Simulation summary

Calculations on Al2 Ga1 In1 N4 (Pm, monoclinic) with PET-MAD-S 1.6 (machine-learned potential) yield a transverse acoustic velocity vT in polycrystalline form of 4.447 km/s and a ΘD (elastic) of 646.6 K. With PET-OMat-S (machine-learned potential), we obtain for Cd1 Mg1 S2 Se2 Zn2 (P2, monoclinic) a transverse acoustic velocity vT in polycrystalline form of 2.308 km/s and a ΘD (elastic) of 266.5 K. Calculations on HfGeSi2O8 (Pmmm) with DFT-PBE yield a transverse acoustic velocity vT in polycrystalline form of 4.596 km/s and a ΘD (elastic) of 711.2 K. Calculations on Ag3 Fe1 (Pm-3m, cubic) with EAM (force field) (remark: not the ground state) yield a transverse acoustic velocity vT in polycrystalline form of 2.176 km/s and a ΘD (elastic) of 288.7 K.